First-principles data

[v2-sregTM] ordered Hf0.5Ti0.5S (space group Imm2, no. 44): near-Fermi-level density of states (DOS, window half-width ≈ 0.4 eV) = 0.204 states/eV per atom
[HISS] (010)-oriented As4Ga4InSb surface (space group Cm, no. 8), film 4.1 angstroms in thickness: electron affinity χ = 3.5 eV
[hybrid DFT (HSE06)] cubic perovskite O3SiSr, S substitutional on O, 1 of 24 replaced: computed maximum gap around the Fermi energy = 4.011 eV, computed energy separation between the highest filled and lowest empty states = 4.011 eV
[optB88-vdW] (110)-oriented Ir4Ru surface (space group I4/m, no. 87), film 8.5 angstroms in thickness: near-Fermi-level density of states (DOS, window half-width ≈ 0.2 eV) = 1.246 states/eV per atom
[DFT (PBEsol)] HfSn2Ta2Zr (space group Fmm2, no. 42): average volume per atom = 20 Å³/atom
[DFT (PBEsol)] (100)-oriented CuNb2O6 surface (space group P-1, no. 2), film 3.6 angstroms in thickness (remark: not the ground state): γ_surf = 0.6 J/m²
[EV93] AgPt2Sn4 (space group R-3m, no. 166), neutral antisite Pt on the Sn sublattice (6-fold site), supercell of 28 atoms: near-Fermi-level density of states (DOS, window half-width ≈ 0.4 eV) = 0.369 states/eV per atom
[hybrid DFT (HSE06)] (100)-oriented Co3Si surface (space group Cmcm, no. 63), film 9.3 angstroms in thickness (remark: doubtful: the cells may be in different spin or electronic states, so their differences needn't come from the stated change): near-Fermi-level density of states (DOS, window half-width ≈ 0.2 eV) = 0.183 states/eV per atom, near-EF spin polarization = 69.42 %, highest spin magnetic moment among all atomic sites = 1.815 Bohr magnetons
[DFT (LDA)] Ir7Ga (space group Fm-3m), Hg substituting for Ga, 1 in 4 (remark: doubtful): near-Fermi-level density of states (DOS, window half-width ≈ 0.4 eV) = 0.806 states/eV per atom
[DFT (PBEsol)] InMg2NbRh4 (space group P4/mmm, no. 123), Ni substitutional on Rh, 1 of 16 replaced: near-Fermi-level density of states (DOS, window half-width ≈ 0.4 eV) = 0.398 states/eV per atom
[rev-vdW-DF2] MoNb2Se8W (space group Pm, no. 6): near-Fermi-level density of states (DOS, window half-width ≈ 0.4 eV) = 0.427 states/eV per atom
[DFT (PBEsol)] (100)-oriented wurtzite-derived BeN2Si surface, film 10.0 angstroms in thickness: electron affinity χ = 3.4 eV